Simulation summary

- BaLa2Ta2N6 in I4/mmm: HSE06 calculated VBM–CBM gap 0.49 eV
- CaScAu4 in P4/mmm: r2SCAN calculated VBM–CBM gap 0.00 eV
- ZrAu4 in Pnma: HSE06 calculated VBM–CBM gap 0.00 eV
- C8H12FeN2O4S in Pmc21: HSE06 calculated VBM–CBM gap 3.93 eV
- Ba2Ni(PO4)2 in P21/c: HSE06 calculated VBM–CBM gap 5.60 eV
- Mn2V3W(PO4)6 in P1: HSE06 calculated VBM–CBM gap 2.15 eV
- MnB2S4O16 in P21/c: r2SCAN+U calculated VBM–CBM gap 5.63 eV
- RbOsSbO6 in Imma: r2SCAN calculated VBM–CBM gap 0.00 eV
- BaBiAs in P21/m: HSE06 calculated VBM–CBM gap 0.00 eV
- C10H8O6Zn in C2/c: HSE06 calculated VBM–CBM gap 3.40 eV
- HfIrCuSn in F-43m: HSE06 calculated VBM–CBM gap 0.62 eV
- Cu3O2F2 in P21/c: HSE06 calculated VBM–CBM gap 3.63 eV
- AgScW2O8 in C2/c: r2SCAN calculated VBM–CBM gap 2.23 eV
- Sr2CuZrSe5 in Cmc21: HSE06 calculated VBM–CBM gap 0.00 eV
- IrI2Br in C2/m: HSE06 calculated VBM–CBM gap 2.22 eV
- Ba2Pd4Bi3Sb in P-4m2: HSE06 calculated VBM–CBM gap 0.00 eV
- BaCu2(PO4)2 in P-1: HSE06 calculated VBM–CBM gap 3.95 eV
- metatelluric acid in Pc: HSE06 calculated VBM–CBM gap 3.81 eV
- SrMn2(P2O7)2 in P-1: HSE06 calculated VBM–CBM gap 3.18 eV
- CsK2Cu2F7 in I4/mmm: r2SCAN calculated VBM–CBM gap 0.00 eV
- GdYCu2O2Te2 in P4mm: HSE06 calculated VBM–CBM gap 2.14 eV
- YTiSbO6 in P312: HSE06 calculated VBM–CBM gap 4.64 eV
- C7H4CdN4O3 in P21/c: r2SCAN+rVV10 calculated VBM–CBM gap 3.72 eV
- EuThAs2 in R-3m: HSE06 calculated VBM–CBM gap 0.00 eV
- TaNiSi in P21/m: r2SCAN calculated VBM–CBM gap 0.00 eV
- C4H4Al2Br6N2 in P21/c: HSE06 calculated VBM–CBM gap 3.04 eV
- Rb3Pr2BiS6 in C2/m: r2SCAN+rVV10 (remark: 4f levels left out) calculated VBM–CBM gap 2.84 eV
- NbPdPt2 in Pmmn: r2SCAN calculated VBM–CBM gap 0.00 eV
- GaAlS3 in P21/m: HSE06 calculated VBM–CBM gap 2.68 eV
- VB3 in Amm2: r2SCAN calculated VBM–CBM gap 0.00 eV
- GdMnTeO6 in C2/c: r2SCAN+U calculated VBM–CBM gap 1.28 eV
- PaHCl2 in P63/mmc: HSE06 calculated VBM–CBM gap 0.22 eV